Calculated properties

Q: What does DFT-r2SCAN give for an In atom (bonded to 5 O; 3.28 Å from the defect) at an O vacancy (charge +2; the missing O was bonded to 1 Ga and 2 Zn; nearest metals Ga at 2.0 Å, Zn at 2.1 Å, Zn at 2.7 Å, Ga at 3.1 Å and Ga at 3.1 Å) in amorphous phase of InGaZnO$_4$ (3 K/ps quench) (remark: not checked against measurements; a learned potential made the glass; the structure isn't a minimum in HSE06; includes a lasting rearrangement of the glass; without the cell's charged background, about 0.2 eV higher per unit of positive charge; with the core hole its sign may differ)?
A: The In 1s XPS binding energy shift (initial-state approximation) referenced to the mean of all In sites in the defect-free film is 0.18 eV and the change in the atom's initial-state In 1s binding energy on introducing the defect is 0.15 eV.